Computed values

With RPBE//rev-vdW-DF2, we obtain for the reaction CH2OH* → HCHO* + H* on Si-terminated HfSi(210) (axes b < c < a) (remark: not checked against measurements) a ΔE of reaction with adsorbates at infinite separation of -0.58 eV.

Calculations on an ordered monolayer of the alcohol C8H18O (R-OH → RO* + H*, R = octyl, H* on a surface anion) on rutile GeO2, clean (110) surface (4.2 × 10¹⁴ molecules/cm², 3 per cell) with optB88-vdW on rev-vdW-DF2 geometries (remark: not checked against measurements; sensitive to the slab's thickness; protons moved, so the layer isn't quite the equation's product) yield an energy change per molecule on reaction of the gas with the uncoated surface (negative if energy is released) of -2.21 eV.

With r2SCAN+rVV10, we obtain for the reaction 1/2 Br2(g) → Br(surface) on initially unpassivated ruthenium (10-10) surface with bromine adsorbed to an areal density of 2.2 atoms/nm² (0.92 nm² slab cell) (remark: this method missed its lab check; its electronic state is in doubt; r2SCAN+rVV10's magnetism here may be an artefact) a mean differential reaction energy over the range from zero to this coverage of -2.72 eV and an avg. reaction energy, initial coverage 1.1 nm⁻², final coverage as stated of -2.75 eV.

With optB88-vdW//rev-vdW-DF2, we obtain for the reaction SiH4* → SiH3* + H* on Si-terminated TaSi2(10-12) precovered with 6.5 I per nm² (1.53 nm² cell) (remark: the same calculation in rev-vdW-DF2 missed its lab check on clean surfaces' barriers; the barrier may be far too high, as the path may not begin at the reactant's lowest pose; the surface itself rearranges; the layer rearranges into a higher form than its reference, and a lower one may exist; the search may have missed a lower arrangement of the layer; getting through the layer probably has a higher barrier) an ETS relative to the gas-phase reactant of 1.04 eV.